Calculations on TiMo3Ga2C2 in P3m1 with r2SCAN yield a DOS within ~0.2 eV of E_F of 0.421 states/eV per atom. With r²SCAN+D3(BJ)-ATM, we obtain for a neutral vacancy on the La sublattice (V_La) (next to 1 As, 2 Ge and 3 Te) in La6Ge2AsTe3 in P-1, triclinic (36-atom host supercell) a DOS within ~0.4 eV of E_F of 0.271 states/eV per atom.